Computed values

SrSnZr2O6 (space group Pmm2, No. 25) was studied in DFT-PBEsol, where its electron band mass equals 0.79 m_e. Within DFT-PBEsol, InGa4AlN6 (space group Cm, No. 8) (+2% biaxial (010) strain at constant perpendicular cell length) is found to have an electron band mass of 0.14 m_e. In6P5As (space group C222, No. 21) (biaxial ε_∥ = +1.2%, (001) plane) was studied in DFT (r2SCAN), where its electron band mass equals 0.06 m_e. Ca2SnGeF8 (space group P4mm) (on the lattice of Sr2SnGeF8) was studied in DFT (LDA), where its electron band mass equals 0.82 m_e.